Relaxed structures from a DFT study of these cases:
- C on O's site with added H near the interface of amorphous Al2O3 on amorphous InGaZn4O7
- C on O's site near the interface of amorphous Al2O3 on amorphous InGaZn4O7

They can include metastable forms and reference structures, such as a clean host or a free molecule. Learned potentials proposed many of the starting structures, and made any amorphous part.

A periodic cell (Al52CGa11In11O154Zn44, charge -1, net moment 1 μB), relaxed in r2SCAN:
273
Lattice="11 0 0 0 11 0 0 0 25.5228" pbc="T T T"
Zn 3.606 4.429 0.048
Al 3.655 1.378 0.054
Zn 0.585 1.354 0.221
O 5.556 3.924 0.167
O 8.587 7.767 0.175
Al 10.718 4.594 0.349
Zn 2.258 7.003 0.405
Zn 10.54 7.915 0.435
Zn 5.109 8.648 0.381
Ga 6.675 0.519 0.524
O 7.037 9.749 0.593
In 7.584 5.819 0.672
O 3.231 8.868 0.801
O 3.007 5.615 1.446
O 6.021 7.209 1.427
Zn 8.64 2.322 1.45
O 3.972 1.885 1.714
O 10.435 1.552 1.827
O 6.894 1.373 2.137
O 7.756 3.994 2.065
O 10.867 4.475 2.134
O 0.884 7.606 2.073
In 7.754 8.452 2.135
In 5.706 3.198 2.293
Zn 4.484 6.517 2.395
Zn 1.365 5.695 2.592
O 8.706 6.594 2.56
Zn 2.365 8.898 2.652
Zn 10.714 10.896 2.816
O 9.539 9.353 2.981
O 1.671 10.681 3.026
Ga 3.05 0.95 3.051
Zn 0.325 2.785 3.173
O 4.871 4.871 3.342
Zn 10.484 7.658 3.509
O 3.79 7.891 3.632
In 8.92 4.818 3.661
O 6.949 9.56 3.682
Zn 6.333 0.596 3.845
O 2.151 2.426 3.798
O 4.416 10.96 3.786
O 5.467 2.476 4.409
O 1.918 5.451 4.466
Zn 5.239 8.959 4.454
Ga 8.653 9.994 4.641
O 10.166 3.349 4.706
In 3.402 3.844 4.676
O 10.271 0.156 4.804
O 0.935 8.368 4.807
Zn 5.718 5.763 4.86
O 9.926 6.316 5.057
Zn 2.601 7.267 5.082
Zn 1.028 10.327 5.221
O 7.538 5.011 5.298
O 7.652 0.409 5.385
Zn 4.333 0.602 5.643
O 6.337 7.394 5.599
In 0.335 4.819 5.785
Zn 9.418 1.602 5.889
O 8.906 8.638 5.875
Ga 8.111 6.855 5.963
O 2.474 0.311 6.12
O 4.637 4.649 6.106
In 6.434 3.241 6.186
O 4.955 9.75 6.221
In 10.775 7.959 6.568
O 1.82 3.611 6.698
O 3.251 7.668 6.848
Zn 6.607 10.731 6.905
Zn 1.525 1.68 6.984
O 5.411 1.43 7.071
O 8.186 2.466 7.154
Zn 5.367 8.111 7.271
O 0.835 9.543 7.339
Zn 2.932 9.61 7.254
O 0.498 6.184 7.484
O 10.702 1.523 7.564
O 8.623 6.805 7.799
Zn 4.613 5.066 7.992
Zn 2.294 6.796 8.239
O 6.176 3.967 8.254
O 6.718 9.478 8.373
Zn 9.675 2.865 8.548
Zn 0.026 10.834 8.493
Zn 4.176 1.152 8.556
Ga 1.898 3.828 8.568
O 5.515 6.698 8.577
Zn 6.934 2.24 8.722
Zn 7.223 5.572 8.832
O 2.527 2.115 8.915
O 3.815 10.251 8.887
Zn 10.145 5.725 8.967
O 3.049 5.128 9.148
In 8.275 8.402 9.282
O 8.712 4.412 9.365
O 0.326 4.025 9.475
O 9.508 10.097 9.573
O 5.682 1.25 9.889
O 2.084 7.72 9.864
Zn 5.603 10.085 9.988
O 8.508 1.963 10.117
O 1.113 10.96 10.141
O 10.17 7.096 10.387
O 7.431 6.941 10.508
Zn 5.469 7.13 10.467
In 2.768 9.526 10.597
Ga 8.451 0.235 10.676
In 2.052 1.666 10.99
Ga 8.28 3.641 11.059
Ga 0.853 7.222 11.108
O 7.225 9.997 11.137
Zn 3.341 5.12 11.166
O 4.67 8.742 11.207
Zn 10.8 10.054 11.221
Ga 5.374 2.295 11.361
O 3.663 3.136 11.453
O 6.502 3.76 11.463
Zn 0.254 4.347 11.485
O 3.304 0.177 11.738
O 9.426 4.797 11.945
Zn 8.751 6.718 11.932
O 1.577 5.741 12.024
O 4.811 6.053 12.01
O 0.456 2.503 12.076
O 0.876 8.778 12.08
O 9.504 0.095 12.22
O 5.587 1.21 12.884
Ga 10.009 1.678 13.04
Zn 4.764 7.822 13.003
Zn 7.595 9.632 12.991
O 8.374 2.554 13.136
Zn 5.989 4.921 13.068
Al 3.985 0.479 13.309
O 8.889 8.161 13.342
Zn 4.046 3.337 13.523
Zn 10.798 8.556 13.747
O 7.634 5.797 13.803
O 3.007 7.582 13.819
O 2.987 1.735 13.92
Zn 9.02 4.475 13.88
Al 1.969 6.141 13.996
O 6.325 8.422 14.109
Zn 1.35 2.73 14.156
O 2.636 4.498 14.181
Ga 6.901 1.978 14.265
O 0.333 6.794 14.314
O 0.025 1.229 14.429
O 4.168 10.052 14.365
O 10.673 3.926 14.504
O 7.17 10.851 14.607
C 5.692 3.512 14.767
Al 7.796 7.37 14.782
O 1.188 9.656 14.782
Al 2.809 8.951 14.907
Al 5.756 9.829 15.256
Al 0.327 10.986 15.561
O 4.557 3.089 15.82
O 7.98 1.861 15.915
Al 3.053 4.451 16.034
Al 6.175 5.059 15.978
O 4.473 5.645 16.004
O 1.972 6.072 16.05
O 9.194 7.686 15.991
O 9.692 10.349 15.997
Al 8.133 0.155 16.11
Al 0.3 6.799 16.086
O 1.599 3.268 16.242
Al 10.913 3.93 16.209
O 6.867 6.66 16.166
O 3.251 8.492 16.544
O 5.368 0.243 16.561
O 6.45 9.062 16.704
O 10.373 5.512 16.835
O 7.639 4.366 16.903
O 0.949 0.563 17.022
Al 9.809 8.927 17.047
Al 4.909 1.859 17.068
O 0.457 8.28 17.118
O 9.994 2.979 17.299
Al 3.555 6.466 17.36
Al 1.664 2.02 17.51
Al 8.104 2.698 17.487
Al 8.767 5.527 17.623
Al 6.484 7.556 17.745
O 7.755 0.002 17.845
Al 2.053 8.71 17.835
O 3.354 1.606 17.902
O 3.191 4.673 17.881
Al 6.096 10.319 18.007
O 6.209 2.551 18.103
O 5.1 6.592 18.377
O 7.836 6.692 18.589
O 2.531 7.232 18.62
O 9.55 9.464 18.718
O 2.322 10.103 18.849
O 1.177 2.947 18.935
O 8.84 1.958 19.075
Al 10.269 3.123 19.13
O 5.949 8.881 19.067
O 9.225 4.633 19.169
Al 8.974 0.186 19.257
O 5.165 0.264 19.338
Al 3.399 0.448 19.261
Al 2.574 4.19 19.442
Al 5.796 3.158 19.697
O 1.21 5.314 20.044
Al 5.246 5.996 20.031
O 3.996 3.119 20.099
O 6.502 4.75 20.057
Al 10.082 8.546 20.105
Al 8.205 5.685 20.183
O 0.81 8.451 20.157
O 10.739 0.296 20.278
Al 2.1 6.986 20.323
Al 1.258 10.19 20.422
O 9.399 7.037 20.498
O 3.637 5.616 20.619
Al 5.073 8.689 20.582
O 7.819 10.848 20.598
O 2.507 0.48 20.802
Al 6.173 0.403 20.894
O 10.601 3.063 20.956
O 3.354 8.376 20.994
O 5.987 2.137 21.136
O 5.907 7.205 21.176
Al 0.64 4.406 21.419
Al 10.803 1.463 21.687
O 9.594 9.233 21.683
O 5.342 10.036 21.661
Al 4.326 2.667 21.841
O 2.245 3.795 22.047
O 8.399 5.598 22.051
O 1.88 6.659 22.135
Al 9.079 7.332 22.218
Al 8.462 10.52 22.258
O 1.013 10.105 22.374
Al 3.34 5.363 22.5
Al 2.409 0.357 22.596
O 9.294 1.167 22.554
O 4.03 1.183 22.768
O 4.766 4.118 22.809
Al 3.015 8.098 22.759
O 1.127 1.651 22.945
O 6.881 0.367 23.002
O 10.832 4.851 22.954
O 7.674 7.989 23.005
Al 6.021 7.251 23.078
O 4.259 6.859 23.152
Al 9.004 4.611 23.343
O 10.487 7.524 23.298
O 7.597 3.412 23.398
Al 10.668 9.345 23.387
Al 5.113 10.598 23.397
O 3.308 9.878 23.5
Al 7.947 1.698 23.571
Al 0.872 6.378 23.666
Al 1.7 3.292 23.779
O 9.007 9.98 23.925
Al 6.082 4.251 24.002
O 2.329 5.119 24.088
O 5.793 8.898 24.101
O 6.575 5.915 24.206
O 1.988 7.887 24.235
Al 7.737 8.916 24.573
O 3.08 2.767 24.756
Al 2.161 9.596 25.024
O 5.083 0.439 25.094
O 0.443 3.183 25.104
O 9.112 4.754 25.125
O 0.34 9.558 25.099
O 8.04 1.508 25.295
O 0.38 6.159 25.425
O 2.211 0.353 25.497

A periodic cell (Al52CGa11In11O154Zn44, charge -2), relaxed in r2SCAN:
273
Lattice="11 0 0 0 11 0 0 0 25.5228" pbc="T T T"
Al 3.613 1.365 0.043
Zn 3.549 4.413 0.054
Zn 0.543 1.335 0.207
O 5.507 3.904 0.179
O 8.55 7.75 0.169
Al 10.675 4.585 0.356
Zn 2.215 6.994 0.411
Zn 5.07 8.637 0.375
Ga 6.64 0.505 0.519
Zn 10.501 7.915 0.471
O 7 9.736 0.572
In 7.55 5.808 0.677
O 3.197 8.858 0.8
O 2.964 5.608 1.449
O 5.982 7.194 1.421
Zn 8.606 2.303 1.459
O 3.931 1.878 1.704
O 10.411 1.554 1.829
O 6.853 1.363 2.131
O 7.744 3.979 2.079
O 10.837 4.47 2.143
O 0.85 7.604 2.107
In 7.727 8.44 2.107
In 5.679 3.197 2.281
Zn 4.438 6.521 2.393
Zn 1.326 5.704 2.606
O 8.659 6.585 2.557
Zn 2.345 8.906 2.651
Zn 10.725 10.877 2.788
O 9.521 9.362 2.897
O 1.657 10.688 2.953
Ga 3.019 0.952 3.05
Zn 0.309 2.769 3.167
O 4.839 4.877 3.322
Zn 10.447 7.691 3.569
O 3.763 7.902 3.629
O 6.91 9.582 3.607
In 8.922 4.819 3.663
O 2.134 2.431 3.801
O 4.362 10.982 3.822
Zn 6.255 0.623 3.861
O 5.472 2.522 4.362
Zn 5.263 8.914 4.447
O 1.931 5.449 4.456
Ga 8.601 10.015 4.548
O 10.167 3.333 4.699
In 3.398 3.83 4.682
O 10.237 0.149 4.756
Zn 5.696 5.739 4.846
O 0.871 8.338 4.873
O 9.965 6.241 5.028
Zn 2.564 7.297 5.088
O 7.636 0.423 5.324
O 7.535 5.034 5.285
Zn 0.885 10.262 5.339
O 6.291 7.382 5.562
O 8.909 8.57 5.634
Zn 4.239 0.454 5.72
In 0.359 4.789 5.767
Zn 9.404 1.578 5.871
Ga 8.055 6.869 5.934
O 4.617 4.651 6.099
O 2.384 0.195 6.162
In 6.42 3.219 6.171
O 5.104 9.756 6.177
In 10.654 7.866 6.646
O 1.823 3.575 6.66
O 3.23 7.737 6.831
Zn 6.642 10.82 6.923
O 5.346 1.448 7.007
Zn 1.538 1.643 7.021
O 8.156 2.424 7.099
Zn 5.327 8.203 7.289
O 0.66 9.504 7.377
Zn 2.7 9.564 7.447
O 10.695 1.494 7.522
O 0.558 6.114 7.463
O 8.776 6.985 7.714
Zn 4.691 5.101 7.995
O 6.26 4.029 8.168
Zn 2.344 6.754 8.212
O 6.759 9.601 8.418
Zn 9.681 2.845 8.488
Ga 1.954 3.81 8.549
O 5.619 6.752 8.5
Zn 4.193 1.119 8.559
Zn 0.011 10.867 8.599
O 2.529 2.075 8.826
Zn 6.94 2.322 8.786
Zn 7.31 5.604 8.896
O 3.836 10.228 8.854
Zn 10.288 5.668 9.031
O 3.108 5.111 9.09
O 8.812 4.44 9.264
In 8.328 8.536 9.285
O 0.419 3.963 9.515
O 9.565 10.129 9.678
O 2.317 7.745 9.803
O 5.658 1.28 9.878
O 8.553 1.969 9.959
Zn 5.781 10.251 10.107
O 1.199 10.932 10.137
Zn 5.544 7.302 10.349
O 7.551 7.021 10.437
O 10.442 7.022 10.393
In 2.876 9.603 10.666
Ga 8.679 0.403 10.912
In 2.031 1.69 10.951
Ga 8.357 3.555 11.036
O 6.527 3.791 11.077
Ga 1.122 7.247 11.087
Zn 3.408 5.026 11.195
O 4.824 8.881 11.223
O 3.662 3.112 11.331
O 7.349 10.244 11.296
Ga 5.358 2.366 11.356
Zn 10.842 9.905 11.361
Zn 0.272 4.474 11.544
O 3.339 0.3 11.836
O 4.853 6.17 11.792
O 9.411 4.767 11.917
Zn 8.992 6.868 11.898
O 1.287 8.803 12.041
O 10.088 0.515 12.052
O 1.725 5.758 12.064
O 0.799 2.76 12.251
O 9.495 8.753 12.589
O 8.405 2.288 12.698
Zn 6.123 5.079 12.658
O 5.708 1.328 12.908
Zn 4.812 7.833 12.957
Zn 7.772 9.532 13.048
Ga 10.222 2.037 13.168
Al 4.141 0.535 13.358
O 8.115 6.46 13.593
Zn 0.052 8.596 13.697
Zn 8.532 4.604 13.873
O 3.119 7.55 13.881
Al 2.075 6.12 14.026
Ga 7.081 2.253 14.053
Zn 1.742 2.695 14.111
Zn 4.536 3.378 14.138
O 6.34 8.367 14.121
O 2.784 4.476 14.247
O 3.4 1.778 14.265
C 6.449 4.078 14.26
O 0.401 6.787 14.285
O 4.235 10.025 14.329
O 0.326 1.322 14.423
O 10.144 3.669 14.383
O 7.257 10.638 14.629
O 1.289 9.676 14.826
Al 2.894 8.946 14.926
Al 7.609 7.368 14.983
Al 5.783 9.8 15.249
Al 0.437 0.053 15.548
O 7.863 1.853 15.812
O 8.984 7.984 15.903
Al 8.174 0.166 16.015
Al 10.684 3.808 16.025
Al 5.988 4.821 16.039
O 9.795 10.496 15.997
O 4.432 5.745 16.065
O 1.937 6.056 16.076
Al 0.282 6.713 16.054
O 1.454 3.335 16.204
O 4.554 3.296 16.222
Al 3.021 4.472 16.154
O 6.96 6.406 16.308
O 5.337 0.201 16.549
O 10.12 5.476 16.575
O 3.207 8.479 16.59
O 6.234 8.896 16.714
Al 9.795 9.025 16.992
O 0.977 0.582 17.058
Al 4.842 1.817 17.101
O 7.411 4.184 17.088
O 0.366 8.207 17.079
O 9.891 2.91 17.255
Al 3.513 6.518 17.409
Al 1.618 2.086 17.493
Al 7.997 2.562 17.5
Al 8.539 5.463 17.521
O 7.743 10.925 17.75
Al 6.435 7.488 17.824
Al 1.952 8.69 17.816
O 3.282 1.586 17.945
O 3.092 4.746 17.963
Al 6.053 10.246 17.962
O 6.182 2.308 18.22
O 5.024 6.617 18.481
O 7.785 6.644 18.644
O 2.443 7.248 18.647
O 9.552 9.458 18.707
O 1.11 2.972 18.936
O 2.193 10.06 18.861
O 8.809 1.9 19.071
Al 10.208 3.113 19.081
O 9.204 4.622 19.099
O 6.04 8.859 19.125
Al 8.938 0.142 19.239
Al 3.292 0.385 19.239
O 5.048 0.127 19.314
Al 2.515 4.2 19.497
Al 5.752 3.103 19.709
O 3.951 3.112 20.127
O 6.457 4.692 20.079
O 1.146 5.327 20.082
Al 5.202 5.94 20.092
Al 10.028 8.507 20.094
Al 8.205 5.637 20.158
O 0.749 8.424 20.219
O 10.686 0.273 20.303
Al 2.036 6.988 20.346
Al 1.183 10.165 20.445
O 9.39 6.987 20.507
Al 5.058 8.651 20.581
O 7.765 10.836 20.579
O 3.581 5.59 20.663
Al 6.093 0.338 20.8
O 2.455 0.437 20.815
O 10.521 3.058 20.944
O 3.332 8.349 21.008
O 5.918 2.055 21.143
O 5.858 7.163 21.218
Al 0.555 4.394 21.423
Al 10.738 1.463 21.677
O 9.517 9.201 21.667
O 5.321 10.005 21.67
Al 4.289 2.624 21.85
O 8.356 5.562 22.044
O 2.165 3.789 22.055
O 1.839 6.657 22.162
Al 9.034 7.307 22.212
Al 8.406 10.507 22.247
O 0.959 10.082 22.406
Al 3.278 5.34 22.516
Al 2.351 0.333 22.606
O 9.237 1.153 22.552
O 3.968 1.159 22.796
O 4.711 4.079 22.827
Al 2.985 8.075 22.772
O 1.065 1.637 22.944
O 10.775 4.832 22.975
O 7.634 7.947 23.022
O 6.852 0.319 23.064
Al 5.975 7.221 23.095
O 4.212 6.823 23.191
O 10.437 7.507 23.303
O 7.543 3.384 23.413
Al 8.946 4.592 23.351
Al 10.618 9.321 23.398
Al 5.083 10.581 23.393
O 3.272 9.85 23.503
Al 7.902 1.668 23.583
Al 0.821 6.369 23.677
Al 1.639 3.278 23.776
O 8.972 9.959 23.918
Al 6.031 4.223 24.011
O 2.269 5.101 24.105
O 5.749 8.868 24.1
O 6.538 5.881 24.22
O 1.942 7.874 24.25
Al 7.698 8.901 24.561
O 3.02 2.757 24.764
Al 2.119 9.58 25.02
O 5.041 0.421 25.103
O 0.391 3.168 25.114
O 9.066 4.733 25.136
O 0.295 9.542 25.119
O 8.02 1.493 25.308
O 0.33 6.155 25.443
O 2.168 0.341 25.468

A periodic cell (Al52CGa11In11O154Zn44, charge +4), relaxed in r2SCAN:
273
Lattice="11 0 0 0 11 0 0 0 25.5228" pbc="T T T"
Al 3.642 1.401 0.017
Zn 3.576 4.433 0.039
Zn 0.57 1.382 0.173
O 5.538 3.958 0.172
O 8.563 7.766 0.196
Al 10.69 4.613 0.371
Zn 2.252 7.01 0.409
Zn 10.517 7.92 0.427
Zn 5.099 8.682 0.394
Ga 6.651 0.515 0.526
O 6.995 9.741 0.608
In 7.553 5.831 0.662
O 3.219 8.881 0.804
Zn 8.625 2.337 1.399
O 2.986 5.612 1.445
O 6.017 7.217 1.433
O 3.947 1.916 1.686
O 10.422 1.575 1.807
O 6.883 1.379 2.135
O 7.756 4.003 2.051
O 0.884 7.613 2.098
In 7.733 8.456 2.141
In 5.714 3.201 2.241
O 10.834 4.488 2.168
Zn 4.468 6.525 2.354
Zn 1.351 5.704 2.575
O 8.71 6.623 2.612
Zn 2.367 8.899 2.623
Zn 10.643 10.899 2.725
Ga 3.045 0.966 2.998
O 9.523 9.354 2.998
O 1.645 10.7 2.978
Zn 0.319 2.774 3.157
O 4.889 4.878 3.291
Zn 10.461 7.648 3.468
In 8.936 4.805 3.622
O 3.79 7.893 3.617
O 6.945 9.573 3.697
Zn 6.308 0.599 3.828
O 2.141 2.406 3.82
O 4.375 10.971 3.792
O 5.435 2.486 4.376
O 1.933 5.445 4.449
Zn 5.229 8.965 4.411
In 3.441 3.846 4.57
Ga 8.651 9.994 4.647
O 10.169 3.35 4.712
O 10.275 0.163 4.785
Zn 5.747 5.762 4.788
O 0.966 8.409 4.816
Zn 1.087 10.378 4.962
O 9.943 6.341 5.067
Zn 2.622 7.26 5.056
O 7.555 4.992 5.267
O 7.65 0.424 5.374
Zn 4.264 0.551 5.647
O 6.361 7.376 5.569
In 0.348 4.821 5.729
Zn 9.386 1.583 5.863
Ga 8.134 6.836 5.894
O 8.9 8.657 5.936
O 4.625 4.664 6.038
In 6.408 3.238 6.129
O 2.39 0.208 6.151
O 4.949 9.725 6.204
In 10.807 7.975 6.514
O 1.724 3.556 6.689
O 3.272 7.623 6.841
Zn 1.442 1.642 6.902
Zn 6.58 10.73 6.854
O 5.374 1.425 7.038
O 8.165 2.471 7.14
Zn 5.319 8.065 7.184
Zn 2.889 9.563 7.264
O 0.494 6.147 7.453
O 10.664 1.408 7.588
O 0.9 9.222 7.711
O 8.599 6.721 7.755
Zn 4.591 5.121 7.893
O 6.12 3.952 8.208
Zn 2.209 6.875 8.228
O 6.707 9.584 8.408
Zn 4.147 1.174 8.513
Zn 9.646 2.785 8.519
Ga 1.863 3.809 8.522
O 5.588 6.706 8.549
Zn 0.03 10.729 8.471
Zn 6.884 2.214 8.656
Zn 7.218 5.498 8.686
O 2.489 2.098 8.891
Zn 10.161 5.66 8.872
O 3.816 10.275 8.868
O 3.022 5.126 9.039
In 8.229 8.361 9.052
O 8.709 4.403 9.337
O 0.322 3.964 9.506
O 9.455 9.994 9.577
O 5.628 1.338 9.898
O 2.334 7.599 9.995
Zn 5.605 10.186 9.98
O 8.528 1.923 10.095
O 1.095 10.866 10.183
O 10.282 6.97 10.332
Zn 5.498 7.267 10.379
Ga 8.441 0.182 10.646
O 7.467 7.129 10.572
In 2.805 9.566 10.563
In 1.98 1.639 10.887
Ga 8.291 3.602 10.976
Zn 3.401 5.236 10.952
Ga 0.938 7.16 11.05
Zn 10.764 9.851 11.147
O 4.692 8.824 11.202
O 7.052 10.281 11.324
Ga 5.326 2.377 11.353
O 3.615 3.213 11.403
O 6.529 3.785 11.44
Zn 0.203 4.305 11.467
O 3.354 0.297 11.717
Zn 8.917 6.776 11.781
O 4.808 6.135 11.926
O 9.35 4.798 11.976
O 1.605 5.668 12.039
O 0.465 2.46 12.113
O 0.777 8.617 12.125
O 9.531 10.947 12.165
Zn 6.242 5.21 12.73
Ga 10.042 1.514 12.918
Zn 4.713 7.921 12.942
Zn 7.566 9.401 12.908
O 8.407 2.447 13.034
O 5.504 1.487 13.065
Al 3.932 0.562 13.337
Zn 3.41 3.386 13.304
O 8.833 7.943 13.481
Zn 9.044 4.343 13.85
Al 2.001 6.191 13.783
O 3.021 7.631 13.835
Zn 10.774 8.409 13.815
Ga 7.124 1.545 14.024
O 2.833 1.707 14.024
O 5.197 3.948 14.063
O 6.273 8.362 14.133
O 7.525 5.53 14.235
Zn 1.128 2.496 14.337
O 4.165 10.094 14.291
O 2.627 4.671 14.43
O 10.732 1.149 14.521
O 0.518 6.756 14.546
O 7.159 10.732 14.533
O 10.672 3.887 14.561
O 1.079 9.662 14.688
Al 7.666 7.371 14.926
Al 2.738 9.06 14.863
C 5.334 3.857 15.31
Al 5.68 9.804 15.276
Al 0.156 10.864 15.583
O 7.756 1.825 15.817
Al 6.805 5.042 15.866
O 4.413 3.182 15.965
O 9.531 10.15 15.983
Al 7.996 0.042 16.149
Al 2.733 4.372 16.234
O 6.414 6.679 16.171
O 1.459 3.165 16.328
Al 10.767 3.845 16.279
Al 0.67 6.729 16.292
O 8.945 7.389 16.31
O 2.366 6.151 16.379
O 3.177 8.869 16.515
O 5.373 0.263 16.556
O 6.633 9.153 16.684
O 8.063 4.395 16.826
O 0.862 0.441 17.009
O 10.653 5.471 16.962
O 0.429 8.287 17.124
Al 9.711 8.792 17.116
Al 4.869 1.818 17.234
O 9.98 2.77 17.348
Al 8.104 2.618 17.512
Al 1.527 1.889 17.624
Al 8.982 5.732 17.661
Al 6.388 7.557 17.79
Al 2.034 8.919 17.826
O 7.728 0.18 17.891
O 3.271 1.582 17.925
Al 3.393 6.316 17.852
O 3.212 4.543 17.992
O 6.214 2.678 18.055
Al 6.095 10.371 18.051
O 5.037 6.499 18.414
O 7.742 6.66 18.578
O 2.441 7.43 18.709
O 9.469 9.493 18.721
O 1.136 2.912 19.013
O 5.766 8.883 18.982
O 2.28 10.212 18.953
O 8.732 2.057 19.2
Al 10.222 3.143 19.216
O 9.316 4.73 19.166
Al 8.963 0.262 19.327
O 5.185 0.378 19.324
Al 3.389 0.536 19.39
Al 5.858 3.139 19.74
Al 2.57 4.108 19.671
O 1.187 5.373 20.029
O 4.03 3.006 20.136
O 6.535 4.735 20.092
Al 5.271 5.956 20.116
Al 10.002 8.631 20.147
Al 8.205 5.689 20.195
O 0.724 8.535 20.222
O 10.684 0.364 20.287
Al 1.935 7.11 20.388
O 9.322 7.107 20.481
Al 1.208 10.263 20.505
O 3.646 5.54 20.599
Al 4.984 8.691 20.584
O 7.797 10.811 20.608
O 2.461 0.556 20.892
Al 6.191 0.411 20.976
O 10.543 3.123 21.017
O 3.284 8.379 21.024
O 6.053 2.149 21.188
O 5.88 7.242 21.161
Al 0.565 4.501 21.43
O 5.272 10.051 21.629
Al 10.766 1.515 21.74
O 9.572 9.27 21.733
Al 4.399 2.636 21.896
O 2.187 3.849 21.963
O 8.412 5.614 22.047
O 1.837 6.667 22.147
Al 9.056 7.353 22.234
Al 8.434 10.526 22.3
O 0.951 10.188 22.425
Al 3.308 5.365 22.493
O 9.248 1.179 22.565
Al 2.371 0.403 22.678
O 4.038 1.176 22.812
O 4.747 4.127 22.81
Al 2.998 8.103 22.795
O 6.838 0.365 22.973
O 1.091 1.713 22.985
O 10.806 4.887 22.994
O 7.648 8.013 23.009
O 4.239 6.854 23.131
Al 5.997 7.276 23.09
O 10.461 7.55 23.321
O 7.567 3.44 23.405
Al 8.976 4.629 23.364
Al 10.63 9.376 23.431
Al 5.071 10.583 23.407
O 3.274 9.877 23.508
Al 7.894 1.722 23.559
Al 0.839 6.396 23.693
Al 1.663 3.338 23.769
Al 6.061 4.279 24.008
O 8.97 10.003 23.972
O 2.303 5.125 24.068
O 5.757 8.906 24.096
O 6.561 5.939 24.201
O 1.962 7.892 24.252
Al 7.713 8.916 24.591
O 3.065 2.79 24.718
Al 2.137 9.606 25.036
O 5.061 0.429 25.105
O 0.437 3.221 25.131
O 9.085 4.765 25.147
O 0.318 9.569 25.14
O 7.99 1.513 25.279
O 2.193 0.376 25.452
O 0.368 6.172 25.457
